With hybrid DFT (HSE06), we obtain for the carbon–magnesium complex (CN–MgAl) in AlN (charge 0, spin 1, about Cs symmetry, nucleus: N with 4 Al at 1.88 to 1.90 Å, 2.97 Å from the atom with the most spin, mean of 2 alike) (remark: the ground state is unsure) a ¹⁴N HFC principal value A_ii (lowest in magnitude) of 1.51 MHz, a ¹⁴N A-tensor eigenvalue of intermediate magnitude of 1.56 MHz, a ¹⁴N hyperfine A-tensor eigenvalue with the largest absolute value of 7.03 MHz and a part of the ¹⁴N hyperfine constant a_iso due to core-electron spin polarization of -1.67 MHz.